First-principles data

crystal	space group	functional	remark	mixing enthalpy with respect to Pm PtPdV6Si4 and Pm PtPdV6Ge4 [meV per atom]
PtPdV6Si2Ge2	Pm	SCAN	doubtful: it includes the strain energy of another functional's geometry	0.712
V6PdPtSi3Ge	Pm	HISS	doubtful: it includes the strain energy of another functional's geometry	3.145